First-principles data

DFT-PBE predicts that KLaZrTiO6 [P2/m] (at 4.5 GPa) has a calculated direct band gap of 2.493 eV.

DFT-PBE gives Ca6AuAl [C2/m] a unit cell dimension a of 12.67 Å, a lattice parameter b of 5.653 Å, a unit-cell edge length c of 7.868 Å, a ρ of 2.876 g/cm³, an average distance from each atom to its closest neighbor of 3.141 Å and a conventional unit cell angle β of 107.9 deg.